Simulation summary

HfRh3B in #221; r2SCAN; volume-normalized absorption cross section of a small nanosphere in water (400–700 nm) 7.7 μm²/μm³; volume-normalized absorption cross section of a small nanosphere in water (700–1350 nm) 3.0 μm²/μm³
LaY2ScO in P4/mmm; r2SCAN; volume-normalized absorption cross section of a small nanosphere in water (400–700 nm) 23 μm²/μm³; volume-normalized absorption cross section of a small nanosphere in water (700–1350 nm) 5.9 μm²/μm³
BaIrSb in #198; r²SCAN+rVV10; volume-normalized absorption cross section of a small nanosphere in water (400–700 nm) 19 μm²/μm³; volume-normalized absorption cross section of a small nanosphere in water (700–1350 nm) 6.2 μm²/μm³
Ba4SrBi3O12 in #12; r2SCAN; volume-normalized absorption cross section of a small nanosphere in water (400–700 nm) 8.1 μm²/μm³; volume-normalized absorption cross section of a small nanosphere in water (700–1350 nm) 1.7 μm²/μm³
Y2HfRh5Ga2 in #127; r2SCAN; volume-normalized absorption cross section of a small nanosphere in water (400–700 nm) 19 μm²/μm³; volume-normalized absorption cross section of a small nanosphere in water (700–1350 nm) 5.4 μm²/μm³
YIrBN in #129; r2SCAN; volume-normalized absorption cross section of a small nanosphere in water (400–700 nm) 17 μm²/μm³; volume-normalized absorption cross section of a small nanosphere in water (700–1350 nm) 7.4 μm²/μm³
LaRu2Sn2B in P4/mmm; r2SCAN; volume-normalized absorption cross section of a small nanosphere in water (400–700 nm) 12 μm²/μm³; volume-normalized absorption cross section of a small nanosphere in water (700–1350 nm) 7.1 μm²/μm³
Ni3In2Sn in #191; r2SCAN; volume-normalized absorption cross section of a small nanosphere in water (400–700 nm) 21 μm²/μm³; volume-normalized absorption cross section of a small nanosphere in water (700–1350 nm) 4.0 μm²/μm³
Zr4PtZn3 in #25; r2SCAN; volume-normalized absorption cross section of a small nanosphere in water (400–700 nm) 18 μm²/μm³; volume-normalized absorption cross section of a small nanosphere in water (700–1350 nm) 6.1 μm²/μm³
SrNiAuSn2 in #129; r2SCAN; volume-normalized absorption cross section of a small nanosphere in water (400–700 nm) 27 μm²/μm³; volume-normalized absorption cross section of a small nanosphere in water (700–1350 nm) 5.6 μm²/μm³
V3SiC in Cmcm; r2SCAN; volume-normalized absorption cross section of a small nanosphere in water (400–700 nm) 15 μm²/μm³; volume-normalized absorption cross section of a small nanosphere in water (700–1350 nm) 4.3 μm²/μm³
Ba2GaBi3 in #25; r²SCAN+rVV10; volume-normalized absorption cross section of a small nanosphere in water (400–700 nm) 13 μm²/μm³; volume-normalized absorption cross section of a small nanosphere in water (700–1350 nm) 8.0 μm²/μm³
Mg6InSn2 in Immm; r2SCAN; volume-normalized absorption cross section of a small nanosphere in water (400–700 nm) 6.7 μm²/μm³; volume-normalized absorption cross section of a small nanosphere in water (700–1350 nm) 2.8 μm²/μm³
VSiTe in #129; r²SCAN+rVV10; volume-normalized absorption cross section of a small nanosphere in water (400–700 nm) 10 μm²/μm³; volume-normalized absorption cross section of a small nanosphere in water (700–1350 nm) 3.4 μm²/μm³
TiTa2Nb3 in #12; r2SCAN; volume-normalized absorption cross section of a small nanosphere in water (400–700 nm) 16 μm²/μm³; volume-normalized absorption cross section of a small nanosphere in water (700–1350 nm) 3.4 μm²/μm³
Rh3IrPt4 in I4/mmm; r2SCAN; volume-normalized absorption cross section of a small nanosphere in water (400–700 nm) 7.9 μm²/μm³; volume-normalized absorption cross section of a small nanosphere in water (700–1350 nm) 1.6 μm²/μm³